Computed values

crystal & theory & d(Al–F) at the transition state for the bond being cleaved [Å] & rigid-slab imaginary frequency at the first-order saddle point, given as a positive number [cm⁻¹] & net QTAIM charge on the adsorbate in the transition state [e] & ZPE difference between transition state and initial state [eV] \\
\hline
AlHF$_{2}$(a) → AlHF(a) + F(a) on the Al-terminated (10-11) face of Ni$_{2}$Al$_{3}$ & rev-vdW-DF2 & 3.30 & 60 & -1.59 & -0.03 \\